First-principles data

Experiment gives Ga0.8Al0.2Sb (alloy, F-43m) a band gap of 0.94 eV (300 K, cast ingot, p-type 8.6e17 to 2.8e18 cm-3, optical). DFT (r2SCAN) gives orthorhombic ordered Ga$_{0.8}$Al$_{0.2}$Sb (Imm2) a calculated band gap of 0.7 eV.

r2SCAN+D3(BJ) gives monoclinic SbInSe$_{2}$Te (Cm) (at the lattice parameters of SbGaSe$_{2}$Te) a calculated band gap of 0.2 eV.

OFR2 gives monoclinic Ag$_{2}$Ga$_{2}$S$_{3}$Te (C2) (biaxial ε$_{∥}$ = -0.75%, (010) plane) a calculated band gap of 1.0 eV.

hybrid DFT (HSE06) gives tetragonal AgSbF$_{4}$ (P4/mmm) a calculated band gap of 3.1 eV.

DSH gives monoclinic Cu$_{2}$Al$_{2}$SO$_{3}$ (Pm) a calculated band gap of 1.4 eV.

DFT (r2SCAN) gives orthorhombic Ba$_{2}$PdCuP$_{2}$ (Amm2) a calculated band gap of 0.0 eV.

M06 predicts that ordered In0.25Ga0.25Al0.5P0.5Sb0.5 (P2, No. 3) has a calculated band gap of 1.4 eV.

r2SCAN+D3(BJ) predicts that TaMoRu3Ag3 (P-6m2) (in the TaMoRu3Pt3 lattice) has a calculated band gap of 0.0 eV.